Formula; Symmetry; System; Functional; Remark; Result
ordered Sc0.25Ga0.5Al0.25N; P3m1; zirconium-on-scandium substitution, 1-in-4 replacement; GGA-PBEsol; -; "total magnetic moment per cell 0.924 Bohr magnetons; largest atomic spin magnetic moment 0.152 Bohr magnetons"
ordered LiZnAs0.75P0.25; P-43m; neutral lithium antisite on the zinc site, 24-atom supercell; DFT-LDA; doubtful; "total magnetic moment per cell 0.001 Bohr magnetons; largest atomic spin magnetic moment 0.000 Bohr magnetons"
Ga5N6Sc; R3; neutral nitrogen interstitial, 24-atom supercell; GGA-PBEsol; -; "total magnetic moment per cell 1 Bohr magnetons; largest atomic spin magnetic moment 0.271 Bohr magnetons"
TaNbO5; P2/m; F substituting for O (next to 2 Nb), 1 in 20; GGA-PBE; doubtful; "total magnetic moment per cell 0.263 Bohr magnetons; largest atomic spin magnetic moment 0.045 Bohr magnetons"
CuInP4Sn2; I-4; neutral vacant tin site (site 1 of 2), 32-atom supercell; DFT-LDA; -; "total magnetic moment per cell 0.015 Bohr magnetons; largest atomic spin magnetic moment 0.001 Bohr magnetons"
CrO3; Ama2; fluorine-on-oxygen substitution (site 3 of 3), 1-in-24 replacement; rVV10; -; "total magnetic moment per cell 1 Bohr magnetons; largest atomic spin magnetic moment 0.287 Bohr magnetons"
ClO3Rb; R3m; neutral vacant rubidium site, 35-atom supercell; GGA-PBE; -; "total magnetic moment per cell 1 Bohr magnetons; largest atomic spin magnetic moment 0.040 Bohr magnetons"
willemite-II N4Si3; I-43d; neutral vacant silicon site, 28-atom supercell; GGA-PBE; -; "total magnetic moment per cell 4 Bohr magnetons; largest atomic spin magnetic moment 0.444 Bohr magnetons"
MnS2Zn; P3m1; tin-on-manganese substitution, 1-in-9 replacement; DFT-LDA; not the ground state; "total magnetic moment per cell 40 Bohr magnetons; largest atomic spin magnetic moment 4.447 Bohr magnetons"
MnFeNi; I4mm; neutral Ni-on-Mn antisite, 54-atom cell; r²SCAN; doubtful; total magnetic moment per cell 3.489 Bohr magnetons
ordered W0.5Mo0.5STe; P3m1; neutral vacant molybdenum site (next to 3 S and 3 Te), 36-atom supercell; PBE+D3(BJ); doubtful; "total magnetic moment per cell 0.228 Bohr magnetons; largest atomic spin magnetic moment 0.054 Bohr magnetons"
hexagonal La2O3; P-3m1; N substituting for O (6-fold site), under +1.5% of biaxial strain in the (0001) plane, 1 in 18; GGA-PBEsol; -; total magnetic moment per cell 1 Bohr magnetons
wurtzite AlN; P63mc; C substituting for N, under +0.75% of biaxial strain in the (0001) plane, 1 in 18; PBE+D3; doubtful; total magnetic moment per cell 1 Bohr magnetons
Al5GaN6; P31m; neutral nitrogen interstitial, 36-atom supercell; PBE+D3(BJ); -; "total magnetic moment per cell 1 Bohr magnetons; largest atomic spin magnetic moment 0.293 Bohr magnetons"
Ruddlesden–Popper Ba3O7Zr2; -; arsenic-on-oxygen substitution (site 1 of 3), 1-in-14 replacement; GGA-PBE; doubtful: the moment doesn't fit the electron count, so bands are partly filled on this k-mesh; "total magnetic moment per cell 0.875 Bohr magnetons; largest atomic spin magnetic moment 0.718 Bohr magnetons"
HfS2Se2Sn; P3m1; bismuth-on-tin substitution, 1-in-4 replacement; PBE+D3(BJ); doubtful: the moment doesn't fit the electron count, so bands are partly filled on this k-mesh; "total magnetic moment per cell 0.556 Bohr magnetons; largest atomic spin magnetic moment 0.056 Bohr magnetons"
InAl3As4; R3m; Sn substituting for As (site 4 of 4), 6.25% Sn; DFT-LDA; doubtful: the moment doesn't fit the electron count, so bands are partly filled on this k-mesh; "total magnetic moment per cell 0.555 Bohr magnetons; largest atomic spin magnetic moment 0.206 Bohr magnetons"
ordered Hf0.25Zr0.5Ti0.25O2; C222; vanadium-on-zirconium substitution, with 16.7% vanadium; GGA-PBE; -; "total magnetic moment per cell 1 Bohr magnetons; largest atomic spin magnetic moment 1.039 Bohr magnetons"
W3MoS7Se; P3m1; neutral W vacancy (site 3 of 3), 48-atom cell; PBE+D3(BJ); doubtful; "total magnetic moment per cell 0.131 Bohr magnetons; largest atomic spin magnetic moment 0.021 Bohr magnetons"
Na4SiO4; P-1; neutral Na vacancy (site 1 of 4), 36-atom cell; r²SCAN; -; "total magnetic moment per cell 1 Bohr magnetons; largest atomic spin magnetic moment 0.139 Bohr magnetons"
BiLi2NbO6; R3; neutral vacant lithium site (site 2 of 2), 40-atom supercell; TPSS; -; "total magnetic moment per cell 1 Bohr magnetons; largest atomic spin magnetic moment 0.161 Bohr magnetons"
Sc4Y3N7; C2/m; neutral Y vacancy (site 1 of 2), 42-atom cell; r²SCAN; doubtful: the moment doesn't fit the electron count, so bands are partly filled on this k-mesh; "total magnetic moment per cell 1.556 Bohr magnetons; largest atomic spin magnetic moment 0.301 Bohr magnetons"
In3PAs2; P3m1; neutral P vacancy, 24-atom cell; GGA-PBEsol; doubtful: the moment doesn't fit the electron count, so bands are partly filled on this k-mesh; "total magnetic moment per cell 0.725 Bohr magnetons; largest atomic spin magnetic moment 0.034 Bohr magnetons"
perovskite F3KMg; Pm-3m; bismuth-on-magnesium substitution, with 25% bismuth; r²SCAN; -; "total magnetic moment per cell 1 Bohr magnetons; largest atomic spin magnetic moment 0.537 Bohr magnetons"